| crystal | space group | case | method | result |
|---|---|---|---|---|
| ZrTiH2 | Pmmm | +1% biaxial strain in the (010) plane | DFT-PBE | longest distance from Ti to its first shell of neighbours 1.902 Å; strain normal to the (010) plane -0.819 % |
| ordered Hf₀.₂₅Zr₀.₂₅Ti₀.₅Si | Pmmm | at 20 gigapascals | DFT-r2SCAN | longest distance from Ti to its first shell of neighbours 2.767 Å; change in volume -12.25 % |
| orthorhombic La₂TiO₅ | - | +0.8% axial strain in the [100] direction | DFT-r2SCAN | longest distance from Ti to its first shell of neighbours 2.024 Å; mean transverse strain -0.265 % |
| ZrTi3N4 | Cmmm | - | DFT-r2SCAN | longest distance from Ti to its first shell of neighbours 2.171 Å |
| TiWO₅ | Pmm2 | +1.6% axial strain in the [010] direction | DFT-r2SCAN | longest distance from Ti to its first shell of neighbours 1.813 Å; mean transverse strain -0.350 % |
| Hf3TiTe8 | P2/m | +0.75% biaxial strain in the (001) plane | PBE+D3(BJ) | longest distance from Ti to its first shell of neighbours 2.793 Å; strain normal to the (001) plane -0.328 % |
| TiIr2PtSi4 | Pm | -2% uniaxial strain along [010] | DFT-r2SCAN | longest distance from Ti to its first shell of neighbours 2.647 Å; mean transverse strain 1.088 % |
| ZrTiSi4 | F222 | -2.4% uniaxial strain along [100] | DFT-PBE | longest distance from Ti to its first shell of neighbours 3.303 Å; mean transverse strain 0.406 % |
| TiSi₂O₆ | C2 | -0.8% axial strain in the [010] direction | DFT-PBEsol | longest distance from Ti to its first shell of neighbours 1.807 Å |
| TiWN | Cm | -1.5% biaxial strain in the (001) plane | DFT-r2SCAN | longest distance from Ti to its first shell of neighbours 2.081 Å; strain normal to the (001) plane 1.355 % |
| ordered Hf₀.₂₅Zr₀.₂₅Ti₀.₅Si₀.₅Ge₀.₅ | Pm | biaxially strained by -2% in the (100) plane | DFT-r2SCAN | longest distance from Ti to its first shell of neighbours 2.913 Å; strain normal to the (100) plane 1.841 % |
| Ti₇NiSi₈ | Pm | biaxially strained by -1.2% in the (001) plane | DFT-r2SCAN | longest distance from Ti to its first shell of neighbours 2.894 Å; strain normal to the (001) plane 1.026 % |
| ordered Zr₀.₂₅Ti₀.₇₅Si | Pm | biaxially strained by +2.4% in the (001) plane | DFT-PBEsol | longest distance from Ti to its first shell of neighbours 2.817 Å; strain normal to the (001) plane -1.973 % |
| HfTiSi4 | Amm2 | -1% uniaxial strain along [001] | DFT-PBEsol | longest distance from Ti to its first shell of neighbours 2.759 Å; mean transverse strain 0.202 % |
| ZrTi₂VSi₄ | Pmmm | - | DFT-PBEsol | longest distance from Ti to its first shell of neighbours 2.943 Å |
| VTi₂ZrN₄ | P2/m | biaxially strained by +1% in the (010) plane | DFT-PBEsol | longest distance from Ti to its first shell of neighbours 2.155 Å; strain normal to the (010) plane -0.639 % |
| ordered Hf₀.₅Ti₀.₅Si | P2₁/m | biaxially strained by -1.6% in the (001) plane | DFT-PBEsol | longest distance from Ti to its first shell of neighbours 2.819 Å; strain normal to the (001) plane 1.465 % |
| Nb₂WTiO₈ | Pm | biaxially strained by -0.8% in the (001) plane | DFT-r2SCAN | longest distance from Ti to its first shell of neighbours 2.017 Å; strain normal to the (001) plane 0.946 % |
| La3TiAl2O9 | Cmmm | +1.6% biaxial strain in the (001) plane | DFT-r2SCAN | longest distance from Ti to its first shell of neighbours 2.023 Å; strain normal to the (001) plane -1.321 % |
| Nb3TiO8 | C2/m | -3% biaxial strain in the (001) plane | DFT-PBE | longest distance from Ti to its first shell of neighbours 2.013 Å; strain normal to the (001) plane 3.584 % |
| Ti₃Cr₃S | Cm | biaxially strained by +0.8% in the (010) plane | DFT (LDA) | longest distance from Ti to its first shell of neighbours 3.092 Å; strain normal to the (010) plane -0.717 % |
| TiSi | Cmmm | biaxially strained by +1.5% in the (001) plane | DFT-PBEsol | longest distance from Ti to its first shell of neighbours 2.800 Å; strain normal to the (001) plane -1.163 % |
| HfTiO4 | C2/m | +1.6% biaxial strain in the (001) plane | DFT-PBEsol | longest distance from Ti to its first shell of neighbours 2.009 Å; strain normal to the (001) plane -1.446 % |
| TiCuAl₄ | Amm2 | biaxially strained by +1% in the (001) plane | DFT-PBE | longest distance from Ti to its first shell of neighbours 2.870 Å; strain normal to the (001) plane -0.842 % |